Calculated properties

With r2SCAN, we obtain for cubic TiTa3C4 (Pm-3m) a r2SCAN work of adhesion to Cu(001) of 1.85 J m⁻². With r2SCAN, we obtain for ScAlSi (Cmcm) (partner: Cu(001), face: (1 1 0)) a r2SCAN work of adhesion to Cu(001) of 2.33 J m⁻² and a wetting ratio W_ad/2γ with Cu(001) (r²SCAN) of 0.667. Calculations on L10 TiGa with r2SCAN yield a r2SCAN work of adhesion to Cu(001) of 2.51 J m⁻², an interface energy γ_int with the (001) face of copper from r²SCAN of 0.82 J m⁻² and a wetting ratio W_ad/2γ with Cu(001) (r²SCAN) of 0.72. Calculations on ZrNiGa (P-62m) with r2SCAN yield a r2SCAN work of adhesion to Cu(001) of 3.38 J m⁻².